Formula & Space group & Theory & Remark & Top optical phonon [cm-1] \\
\hline
Ti2MoAu & Fm-3m & GGA-PBEsol & without LO-TO splitting & 240 \\